When a surface Hf atom (bonded to 6 O, and to F of the adsorbate; 1.9 Å below the adsorbate-free surface's top heavy atom; one of 2 alike) beside intact adsorbed octafluorocyclobutane on hydroxylated monoclinic HfO2(-111), with 2.3 terminal OH and 2.3 bridging OH per nm² (coverage 0.76 per nm²) is calculated with r2SCAN ΔSCF on r2SCAN+rVV10 geometries (remark: its lab check passed, but had no case like this; less sure for a transition metal in a compound), the Hf 4f7/2 core-level shift with respect to the substrate line is 0.19 eV, the initial-state part of BE(Hf 4f7/2) − BE(substrate Hf 4f7/2) is 0.13 eV and the final-state (screening) contribution to the Hf 4f7/2 binding energy shift from the substrate line is 0.06 eV.